Calculated properties

When a platinum-for-indium substitution in InAl₇N₈ [Cm] (an ordered alloy) is calculated with r²SCAN, the Bader charge of the Pt atom (defect charge +3) is 1.16 e, the Bader charge of the Pt atom (defect charge +2) is 1.00 e, the Bader charge of the Pt atom (defect charge 0) is 0.60 e, the Bader charge of the Pt atom (defect charge -1) is 0.25 e, the Bader charge of the Pt atom (defect charge -2) is -0.17 e and the Bader charge of the Pt atom (defect charge -3) is -0.69 e.